Relaxed structures from a DFT study of the aqueous cleavage of the Si-Si bond of Si(OH)3-SiH2SiH3 (a cluster model of silicon) by HF; 3 further explicit waters

They can include metastable forms and fragments. Learned potentials proposed many of the starting structures.

The reactants' complex (1 F, 15 H, 6 O and 3 Si atoms, singlet), relaxed in B3LYP-D4 in a continuum of water:
25
pbc="F F F"
O -0.082 1.972 -0.399
Si -0.773 0.461 -0.246
O -0.794 0.008 1.329
O 0.139 -0.513 -1.19
Si -2.978 0.393 -1.018
Si -3.9 -1.715 -0.556
F 1.376 0.431 2.809
O 2.28 -1.923 -0.247
O 2.669 2.193 -0.547
O 3.104 0.232 1.208
H -0.489 2.709 0.084
H -0.005 0.166 1.905
H 0.901 -1.029 -0.829
H -3.785 1.451 -0.35
H -3.007 0.646 -2.485
H -3.076 -2.779 -1.19
H -3.919 -1.95 0.912
H -5.291 -1.831 -1.068
H 2.183 0.347 2.085
H 2.866 -2.239 -0.954
H 2.059 -2.712 0.274
H 1.683 2.209 -0.531
H 2.945 3.071 -0.245
H 3.001 0.989 0.561
H 2.894 -0.585 0.688

The products' complex (1 F, 15 H, 6 O and 3 Si atoms, singlet), relaxed in B3LYP-D4 in a continuum of water:
25
pbc="F F F"
O 0.837 1.075 -2.618
Si 1.496 0.383 -1.299
O 1.113 -1.187 -1.156
O 1.249 1.254 0.05
Si -0.075 -0.829 2.476
Si 1.997 -1.869 2.111
F 3.084 0.407 -1.531
O -1.847 1.067 -2.121
O -1.52 -1.613 -1.499
O -1.265 2.296 0.278
H -0.15 1.145 -2.618
H -0.9 -0.756 1.246
H 0.359 1.664 0.19
H 0.112 0.544 3.015
H -0.832 -1.615 3.49
H 2.944 -1.004 1.367
H 1.821 -3.147 1.374
H 2.607 -2.187 3.432
H -1.939 -1.796 -0.643
H -2.552 1.452 -2.664
H -1.825 1.585 -1.282
H -1.799 -0.695 -1.726
H 0.15 -1.426 -1.25
H -1.314 3.265 0.318
H -1.75 1.986 1.06

An intermediate (1 F, 15 H, 6 O and 3 Si atoms, singlet), relaxed in B3LYP-D4 in a continuum of water:
25
pbc="F F F"
O 1.102 0.552 0.501
Si 0.314 -0.874 0.036
O -1.143 0.129 -0.293
O 0.41 -1.326 -1.594
Si -0.807 -2.168 1.65
Si -0.443 -1.123 3.721
F 1.777 -1.788 0.385
O 0.04 0.405 -3.67
O -0.973 2.002 -1.905
O 1.022 3.028 -0.619
H 2.009 0.388 0.797
H -1.926 -0.391 -0.528
H 1.139 -1.939 -1.774
H -0.314 -3.571 1.747
H -2.283 -2.235 1.44
H 1.015 -1.04 4.009
H -0.976 0.267 3.694
H -1.089 -1.831 4.861
H 0.907 0.657 -4.025
H 0.228 -0.276 -2.972
H -0.568 1.511 -2.7
H -1.102 1.205 -1.19
H -0.223 2.55 -1.491
H 0.785 3.695 0.043
H 1.098 2.172 -0.122

An intermediate (1 F, 15 H, 6 O and 3 Si atoms, singlet), relaxed in B3LYP-D4 in a continuum of water:
25
pbc="F F F"
O 0.238 1.953 -1.678
Si 1.633 1.139 -1.743
O 1.57 -0.342 -1.062
O 2.75 2.133 -1.109
Si 1.042 -0.229 2.063
Si -0.682 1.37 2.278
F 2.012 0.848 -3.284
O -2.053 0.449 -1.433
O -0.644 -1.743 -1.374
O -1.013 -2.973 0.821
H -0.615 1.457 -1.631
H 1.526 -0.346 -0.013
H 3.681 1.864 -1.092
H 0.272 -1.4 2.678
H 1.874 0.128 3.28
H -1.839 1.025 1.389
H -0.249 2.73 1.826
H -1.307 1.602 3.621
H -0.793 -2.262 -0.487
H -2.761 0.552 -2.092
H -2.456 0.663 -0.573
H -1.301 -0.971 -1.401
H 0.261 -1.3 -1.312
H -0.522 -2.484 1.514
H -0.624 -3.863 0.816
